Gd2Cu2Ga [Cmce] by PBE+U => unit cell dimension a 5.448 Å, unit-cell edge length b 9.716 Å, unit-cell edge length c 7.782 Å
BN, sheet by DFT (PBE) => mean 2D Young's modulus 275.5 N/m
Sr₂TiZrO₆ [P4/mmm] by r2SCAN meta-GGA (remark: doubtful) => hole effective mass (harmonic mean over directions) 1.318 m0
Na₆Cl₅Br [Cmmm], biaxially strained by -1.5% in the (010) plane by SevenNet-l3i5 (machine-learned potential) => total energy per atom referenced to zero strain 1.738 meV/atom, average of the two in-plane principal stresses (tension taken as positive) -0.813 GPa
ZrSi₂O₆ [C222] by PBE0 => calculated bandgap 7.56 eV
Mo3CrN4 [P-3m1], +0.8% uniaxial strain along [1-100] by PBE+rVV10L => density of states within about 0.2 eV of the Fermi energy 0.571 states/eV per atom
CdSnO2 [P4mm] by PBE+D3(BJ) => unit cell dimension a 3.968 Å, unit-cell edge length c 4.326 Å, density ρ 6.415 g/cc, mean NN distance 2.221 Å
K₂CoI₄ [P2₁/m], biaxially strained by -0.8% in the (001) plane by DFT (PBEsol) => largest local magnetic moment (spin contribution) 2.220 μ_B, total energy per atom referenced to zero strain 0.240 meV/atom, average of the two in-plane principal stresses (tension taken as positive) -0.099 GPa
LaAl2NbO7 [Cmcm] by DFT (PBE) => density ρ 4.940 g/cc, mean NN distance 1.900 Å, unit cell dimension a 10.54 Å, unit-cell edge length b 6.732 Å, unit-cell edge length c 7.537 Å, mean distance between the aluminum site and the 7 closest atoms 2.290 Å
MgZnSe₂ [P3m1], P3m1 ordering, 38% unlike pairs by PET-MAD-S 1.6+D3(BJ) (machine-learned potential) => atomic volume 24.1 Å³ per atom
NbNiGe₂Si₂ [C2], at 10 GPa by DFT (PBEsol) => calculated bandgap 0.00 eV
In2AlSb3 [I-4m2] by PET-MAD-S 1.6 (machine-learned potential) => atomic volume 33.0 Å³ per atom